Relaxed structures from a DFT study of the gas-phase protolysis Ga(C2H5)2(NH2) + NH3 → Ga(C2H5)(NH2)2 + C2H6

They can include metastable forms and fragments. Learned potentials proposed many of the starting structures.

A free molecule (4 C, 1 Ga, 12 H and 1 N atoms, singlet), relaxed in ωB97X-D3(BJ):
18
pbc="F F F"
Ga -0.061 -0.037 0.032
C -1.832 0.725 -0.374
H -2.418 -0.033 -0.923
H -2.371 0.868 0.579
C -1.777 2.038 -1.163
H -1.223 2.817 -0.614
H -2.781 2.443 -1.377
H -1.267 1.906 -2.132
C 0.354 -1.702 0.999
H -0.105 -1.642 2.002
H -0.168 -2.535 0.495
C 1.854 -1.998 1.111
H 2.059 -2.934 1.658
H 2.323 -2.092 0.118
H 2.386 -1.19 1.64
N 1.378 0.924 -0.56
H 2.338 0.647 -0.43
H 1.311 1.794 -1.062

A free molecule (2 C, 1 Ga, 9 H and 2 N atoms, singlet), relaxed in ωB97X-D3(BJ):
14
pbc="F F F"
Ga 0.706 0.003 0.47
C -1.25 -0.041 0.324
H -1.615 -0.946 0.84
H -1.662 0.809 0.894
C -1.748 -0.009 -1.126
H -1.366 -0.867 -1.703
H -2.849 -0.037 -1.19
H -1.414 0.902 -1.648
N 1.599 -0.025 2.059
H 1.142 -0.034 2.955
H 2.601 0.011 2.153
N 1.743 0.06 -1.03
H 1.365 0.087 -1.962
H 2.749 0.087 -1.036

The reactants' complex (4 C, 1 Ga, 15 H and 2 N atoms, singlet), relaxed in ωB97X-D3(BJ):
22
pbc="F F F"
Ga 0.528 -0.063 -0.247
C -1.112 0.368 -1.283
H -1.097 -0.208 -2.226
H -1.997 0 -0.732
C -1.264 1.862 -1.593
H -1.304 2.474 -0.674
H -2.179 2.093 -2.166
H -0.412 2.242 -2.18
C 0.889 -1.874 0.485
H 1.249 -2.525 -0.331
H 1.724 -1.82 1.206
C -0.344 -2.504 1.146
H -0.145 -3.506 1.565
H -0.729 -1.884 1.975
H -1.174 -2.612 0.428
N 2.032 1.032 -0.594
H 1.982 1.633 -1.407
H 2.933 0.572 -0.613
N 0.107 1.023 1.605
H 0.871 1.692 1.531
H -0.775 1.522 1.646
H 0.218 0.482 2.456
